HSE06 (relaxed in HSE06) predicts that interstitial F in amorphous In-Ga-Zn oxide (In:Ga:Zn = 3:2:1) (at a site where it rests at charge -1 as a fluoride ion, with F bonded to Ga at 2.04 Å, Zn at 2.22 Å, In at 2.26 Å, Fermi level at the conduction band minimum, against ½F2) (remark: a learned potential made the glass; not checked against measurements; one site in one model) has a formation energy in charge state -1 of -3.13 eV.
r2SCAN on HSE06 geometries gives the phosphorus–vacancy complex (PSi–VSi) in zinc blende SiGe (space group F$\bar{4}$3m) (an ordered alloy, charge 0, spin 1/2, about C1 symmetry, nucleus: P with 4 Ge at 2.38 to 2.44 Å, part of the defect, 4.58 Å from the atom with the most spin) (remark: the ground state is unsure; the isotropic part lacks core polarization) an isotropic ³¹P hyperfine coupling constant of 8.28 MHz and an anisotropic part of the ³¹P hyperfine tensor, (A∥ − a$_{iso}$)/2 of 1.11 MHz.